Computed values

Ba on Hf's site in HfZrO4 (P21) (an ordered alloy) was studied in HSE (remark: this charge state isn't settled), where its nearest-neighbor Ba-O distance (charge state +4) equals 2.43 angstrom, its Ba dopant offset from the lattice site at q = +4 equals 0.59 angstrom, its nearest-neighbor Ba-O distance (charge state +1) equals 2.45 angstrom, its Ba dopant offset from the lattice site at q = +1 equals 0.41 angstrom, its nearest-neighbor Ba-O distance (charge state 0) equals 2.44 angstrom and its Ba dopant offset from the lattice site at q = 0 equals 0.46 angstrom.